Calculations on a C atom (bonded to 3 F and C; one of 2 alike) of intact adsorbed hexafluoroacetylacetone (enol) on bare TiO2 anatase (101) surface (adsorbed at an areal density of 0.86/nm²) with PBEsol ΔSCF on r²SCAN+rVV10 geometries (remark: not checked against measurements; at best metastable, as a reacted form is lower) yield a C 1s BE shift relative to the free Hhfac molecule (C bonded to 3 F and C), 2-atom average of -1.41 eV.

With r2SCAN meta-GGA, we obtain for the Mg atom at the [1-210]-axis symmetric tilt grain boundary on the (20-21) plane of hcp Ru (Γ = 1/0.72 atoms/nm²) (remark: only its sign was checked against measurements; the host has moments that may be an artifact) a Rice-Wang strengthening energy per solute atom (positive = strengthening, negative = embrittling), solute in its most stable site on either fracture surface of -1.02 eV and a change in work of separation per unit area (solute at its most stable site on either fracture surface) of -0.23 J/m².

With r²SCAN+rVV10, we obtain for ZrO2 in the polar orthorhombic Pca2_1 structure with S substituted on 3.12% of the anion sites (mechanically free Zr32O62S2 cell, single-domain switching by way of Pbcm, oxygen traversing the cation layers) a V‡ per cation site of 33.84 Å3 and a computed band-gap energy (at the transition state) of 2.91 eV.

With HSE06 ΔSCF on r²SCAN+rVV10 geometries, we obtain for a surface P atom (bonded to 3 In, and to Hf of the adsorbate; 0.1 Å below the adsorbate-free surface's top heavy atom) beside intact adsorbed Hf(NMe2)4 on bare InP(110) (coverage 0.68 per nm²) (remark: its lab check passed, but had no case like this) a P 2p3/2 core-level binding energy (CLBE, from the surface's pre-adsorption vacuum level, aligned to one measured peak) of 132.94 eV and a P 2p3/2 core-level shift with respect to the substrate line of -0.40 eV.

With DFT (PBEsol), we obtain for the band of the Si-Ge stretch of GeH3 bonded to Si (mixed with the motion of the slab's own bonds; one mode per cell) at the reacting site after the step GeH4(g) → GeH3* + H* (at the two atoms of one dimer (bare Si and bare Si)) on adsorbate-free Si(001)-(2x1) (simulation cell of 2.4 nm²) (remark: the product may have lower forms) an average length of the bonds undergoing the stretching vibration of 2.386 Å.

Calculations on the band of the Si-O stretch of OH bonded to Si (mixed with the bend of OH bonded to Si; motion of the slab's own bonds; the higher in wavenumber of 2 such; one mode per cell) at the reacting site before the step O-H* + Hf(NMe2)4 → O-Hf(NMe2)3* + HNMe2 on Si0.5Ge0.5(100) bearing OH at the Si end and H at the Ge end of each dimer, zigzagging along the dimer row (simulation cell of 1.2 nm²) with rev-vdW-DF2 (remark: not checked against measurements; one random arrangement of the alloy) yield an infrared band strength per cell for out-of-plane polarisation of 2.0 km/mol.

Calculations on gold incorporated on the zinc sublattice in O1 Zn1 (q = +1, Au displaced from the lattice site after relaxation) with DFT (PBEsol) (remark: sensitive to a small gap between the defect's levels) yield an on-site force constant of Au along the softest direction of 5.5 eV/Å², an intermediate principal on-site spring constant k_mid of gold of 8.9 eV/Å² and an on-site IFC of Au (stiffest axis) of 29.5 eV/Å².

With LAK on r²SCAN geometries, we obtain for a Zn atom (bonded to 5 O; 2.36 Å from the defect) at interstitial H (charge -1; as a hydroxyl; nearest metals Zn at 2.1 Å, Zn at 2.4 Å, In at 2.7 Å, In at 2.8 Å and In at 2.9 Å) in amorphous In-Zn-O with In:Zn = 2:1 (remark: such values missed their lab check; a learned potential made the glass; it may ionize in a larger cell; metals trap two of the electrons, and in HSE06 such forms are almost never as stable as charge +1) a ⁶⁷Zn quadrupole coupling C_Q (eQV_zz/h) of 20.5 MHz.

With RPBE ΔSCF on r²SCAN+rVV10 geometries, we obtain for an N atom (bonded to 2 C and Hf; one of 2 alike) of intact adsorbed Hf(NEtMe)4 on Mo(110) with half a monolayer of O adsorbed at three-fold hollows in a (2×1) pattern (adsorbed at an areal density of 0.55/nm²) (remark: not checked against measurements; at best metastable, as a reacted form is lower) a core-level N 1s binding-energy shift (relative to N bonded to 2 C and Hf in gaseous Hf(NEtMe)4, after adding the adsorbate-free surface's work function) of -0.44 eV.

With HSE06 hybrid DFT, we obtain for the complex formed by the copper interstitial and zirconium incorporated on the hafnium sublattice in m-HfO2 (charge 0, spin 1/2, about C1 symmetry, nucleus: Zr with 7 O at 2.10 to 2.32 Å and 1 Cu at 2.55 Å, part of the defect and with the most spin) (remark: hardly checked against measurements for such a metal; this charge is never the stable one; the orbital term is left out, and may be large; the isotropic part lacks core polarization) an axial hyperfine parameter b of ⁹¹Zr (defined by A∥ = a + 2b) of -13.4 MHz.

Calculations on the band of the N-H stretch of NH bonded to C and two W (one mode per cell) at the reacting site after the step aniline → NHPh* + H* (aniline dissociates at a bond to H) on W(110) with no preadsorbed species (simulation cell of 1.1 nm²) with rev-vdW-DF2 (remark: the product may have lower forms) yield an average length of the bonds undergoing the stretching vibration of 1.028 Å.

With r²SCAN+rVV10, we obtain for the band of the symmetric Zn-O stretch of O bonded to Al and two Zn (one mode per cell) at the reacting site after the step AlMe2* → AlMe* + Me* (earlier: AlMe3 monomer dissociates at its bond to Me) on bare surface of amorphous InGaZnO4 (simulation cell of 1.2 nm²) (remark: one small patch, and a learned potential made the glass; the product may have lower forms; less sure, as it couples to atoms that were held) a band composition (share of the assigned motion) of 73 %.